Simulation summary

hydroxyl-covered anatase TiO2(001) with a terminal OH density of 4.7 × 10¹⁴ cm⁻², surface Ti atom (bonded to 5 O, and to O of the adsorbate; 1.6 Å below the adsorbate-free surface's top heavy atom) beside the adsorbed product of the step O-Ti(NMe2)3* + O3 → O-Ti(NMe2)2(NMeCH2-OOOH)* (earlier: Ti(NMe2)4 binds at O-H and loses NMe2 as HNMe2), surface coverage 0.78 nm⁻² / r2SCAN on r2SCAN+rVV10 geometries (remark: the real surface's full reconstruction is left out; the product may have lower forms; less sure, as electrons probably drifted into a level that the hole pulls down) / Bader charge of Ti with the core hole (hole charge included) 2.09 e
molybdenum interstitial in amorphous SrTiO3, net charge +4, mean of the cells / r2SCAN+rVV10 on r2SCAN geometries (remark: not checked against measurements; a learned potential made the glass; a saddle is unconfirmed; a lower path may be missing) / energy barrier to migrate 10 Å from the most stable site 5.54 eV
outward diffusion of F at the Mo(111) surface, the most weakly bound atom of an adsorbed layer of 5.8 F atoms/nm² (3 per cell), with the others left on the surface, from its most stable site 2.15 to 4.3 Å deep to that up to 2.15 Å deep / RPBE + harmonic transition-state theory on rescaled rev-vdW-DF2 geometries and vibrations (remark: not checked against measurements) / rate constant at 200 °C expressed as log₁₀(k/s⁻¹) 9.9 / rate constant at 300 °C expressed as log₁₀(k/s⁻¹) 10.4 / rate constant at 400 °C expressed as log₁₀(k/s⁻¹) 10.8
gaseous Rh(acac), name: (acetylacetonato)rhodium / binary-encounter-Bethe (BEB) theory on G0W0 levels//ωB97X-D3(BJ) (remark: not checked against measurements; a ground state's spin is unsure; spin-contaminated) / total ionisation cross section σ_ion for 50 eV electrons 23.2 Å² / total ionisation cross section σ_ion for 70 eV electrons 24.5 Å² / total ionisation cross section σ_ion for 100 eV electrons 24.1 Å² / total ionisation cross section σ_ion for 200 eV electrons 19.5 Å² / total ionisation cross section σ_ion for 500 eV electrons 11.7 Å² / total ionisation cross section σ_ion for 1000 eV electrons 7.13 Å²